TaTiCN in P4/mmm, neutral Ta vacancy, 32-atom cell by DFT (PBE) -> DOS near E$_F$ (about ±0.4 eV) 0.348 states/eV per atom
ordered Hg$_{0.4}$Zn$_{0.6}$S in Cm, monoclinic, arsenic-for-sulfur substitution (As$_\text{S}$) (site 2 of 5), site fraction 1/15 by DFT (PBE) -> theoretical maximum gap around the Fermi energy 0.407 eV, theoretical energy gap between occupied and unoccupied states 0.000 eV
Zn2SSe in R3m, In substituting for Zn (next to 3 S and 1 Se), 1 in 14 by DFT-LDA (remark: doubtful: the moment doesn't fit the electron count, so bands are partly filled on this k-mesh) -> net spin magnetisation per cell 0.780 μB, maximum atom-resolved spin moment 0.231 μB
Cd4ZnHgTe6 in Pm by rSCAN (remark: doubtful: it includes the strain energy of another functional's geometry) -> heat of formation -0.49 eV atom⁻¹
BiSbTe3 in P2/m, sheet, 1 layer by PBE+D3 -> VBM depth below vacuum 5.10 eV
As$_2$LaRu$_2$ in I4/mmm, tetragonal by r2SCAN meta-GGA -> average volume per atom 19.1 Å^3/atom
WMoAl10 in P312, neutral Al vacancy (site 5 of 5), 36-atom cell by DFT (PBE) -> DOS near E$_F$ (about ±0.4 eV) 0.281 states/eV per atom
ordered Ga$_{0.5}$Al$_{0.5}$P(010) in Pmc2$_1$, orthorhombic, film 20.0 angstroms in thickness by DFT (PBEsol) -> average nearest-neighbor distance ⟨d$_{NN}$⟩ 2.341 Å, slab thickness between the outermost nuclei 18.21 Å, minimum interatomic distance 2.265 Å
FeHfSe(110) in F$\bar{4}$3m, cubic, film 4.1 angstroms in thickness by DFT (PBE) (remark: doubtful) -> VBM depth below vacuum 3.58 eV
tetragonal hafnium(IV) oxide(100), film 5.3 angstroms in thickness by SevenNet-0 (machine-learned potential) -> surface energy per unit area 1.60 J m⁻²
Tl3SbS3 in R3m, neutral Sb vacancy, 28-atom cell by r2SCAN meta-GGA -> average nearest-neighbor outward relaxation at the defect site 1.076 Å, maximum displacement of a host atom from its unrelaxed position 1.224 Å
ordered Ga$_{0.75}$Al$_{0.25}$P in Pmm2, orthorhombic, neutral gallium monovacancy (V$_\text{Ga}$) (site 2 of 2), 32-atom host supercell by PBE+D3(BJ) (remark: doubtful: the moment doesn't fit the electron count, so bands are partly filled on this k-mesh) -> theoretical maximum gap around the Fermi energy 1.276 eV, theoretical energy gap between occupied and unoccupied states 0.000 eV